First-principles data

PBE gives Ru₅Ta₃B₂ (#127) (-3.6% uniaxial deformation along [110]) a density of states within about 0.4 eV of the Fermi level of 0.297 states/eV per atom, an energy relative to the unstrained cell of 23.32 meV/atom and a uniaxial stress, positive in tension of -14.73 GPa. SevenNet-0 (machine-learned potential) predicts that Pb₂SnSeTe₂ (#164) (+2.4% uniaxial deformation along [112̄0]) has a volume of 33.0 Å³/atom. PBE predicts that Re (#194) (remark: without LO-TO splitting) has a highest zone-center phonon frequency of 171 cm-1. PBEsol gives a 2D sheet of Mo₄Se₇S (biaxial strain ε∥ = +1%) a calculated band gap of 1.49 eV. PBE predicts that ZrPbSc₂O₆ (#31) (+4.5% uniaxial deformation along [100]) has a longest distance from O to its first shell of neighbours of 2.369 Å and a mean transverse strain of -1.145 %. PBE0@PBE predicts that InGaAl2O6 (Pm) has a calculated smallest direct gap of 4.416 eV. BLYP gives Ba₂PNbO₆ (#123) a calculated band gap of 0.00 eV. LDA+U gives TiSiO₄ (#216) (ε_biax = -0.75% in the (001) plane) an energy relative to the unstrained cell of 0.570 meV/atom and a mean in-plane stress, positive in tension of -0.594 GPa. r2SCAN+rVV10 predicts that MoIn₈SSe₆ (#156) has a volume of 27.9 Å³/atom. r2SCAN gives WP₂ (#139) (lattice parameters set to WAs₂ values) a density of states within about 0.2 eV of the Fermi level of 0.668 states/eV per atom and a mean Fermi velocity of 5.133 10⁵ m/s. LDA gives CdSnAs2 (P-4m2) a bulk modulus of 58 GPa. PBEsol predicts that WTiLiO₅ (#38) (-1.5% uniaxial deformation along [001]) has a lattice constant a of 10.12 Å, a lattice constant b of 3.807 Å, a lattice constant c of 9.563 Å, a density of 5.744 g/cm³, a mean distance to the nearest neighbour of 1.873 Å and a shortest distance from O to its first shell of neighbours of 1.796 Å. r2SCAN predicts that Bi₄P (#139) (remark: doubtful: the k-mesh, or the interpolation on it, may be too coarse) has a density of states within about 0.2 eV of the Fermi level of 0.560 states/eV per atom. PET-OMAD-S (machine-learned potential) gives Al₂In₂Sb₃As (#160) (lattice parameters set to Ga₂Al₂Sb₃As values) (remark: without LO-TO splitting) a highest zone-center phonon frequency of 382 cm-1. PBEsol predicts that PdCoFe (#156) (-2% uniaxial deformation along [0001]) has a lattice constant a of 2.655 Å, a lattice constant c of 6.050 Å, a density of 9.944 g/cm³, a mean distance to the nearest neighbour of 2.452 Å, a shortest distance from Fe to its first shell of neighbours of 2.376 Å and a longest distance from Fe to its first shell of neighbours of 2.655 Å. MACE-MPA-0 (machine-learned potential) predicts that NiO (Fm-3m) (-2% biaxial strain in the (110) plane) has an energy relative to the unstrained cell of 9.253 meV/atom and a mean in-plane stress, positive in tension of -7.728 GPa. r2SCAN predicts that PtSn₂ZrS₈ (#12) has a formation energy of -0.76 eV/atom. r2SCAN predicts that Mg2GeO4 (P-3m1) (-1.6% uniaxial strain along [11-20]) has a mean electron effective mass of 0.40 m_e. r2SCAN gives PtPdGeSi (Pmc21) (remark: doubtful: it includes the strain energy of another functional's geometry) a formation energy of -0.51 eV/atom. PBEsol predicts that Hg4Te2SeS (Cm) (on the lattice of In4Te2SeS) has a mean distance to the nearest neighbour of 2.509 Å and a mean distance from the Hg site to its first shell of neighbours of 3.441 Å. RPBE predicts that AlIn₃P₄ (#121) has an energy relative to the P-4m2 order of -8.205 meV/atom. MACE-MPA-0 (machine-learned potential) gives NbSiC₂ (#186) (remark: without LO-TO splitting) a highest zone-center phonon frequency of 591 cm-1. PET-OMat-S (machine-learned potential) predicts that TiAs (Fm-3m) (-3% biaxial strain in the (001) plane) has a volume of 16.6 Å³/atom. PBE gives NaEuGa6 (P4/mmm) a lattice constant a of 4.339 Å, a lattice constant c of 8.605 Å, a density of 6.082 g/cm³ and a mean distance to the nearest neighbour of 3.024 Å.